First-principles data

CaFeO2Br (space group C2/m); r2SCAN+rVV10; density: 4.09 g/cm3; formation energy with respect to competing phases: -6 meV atom⁻¹; E_coh: 5.11 eV/atom
Mn2Al2Si (space group P4/nmm); DFT (r2SCAN) (remark: the magnetic order is undecided); total magnetic moment per atom: 1.0 μB per atom
Ti8Rh (space group R-3); DFT (PBE); atomic volume: 17 Å3/atom
Mg3B2N4 (space group P2/c); DFT (r2SCAN); formation energy: -1.1 eV/atom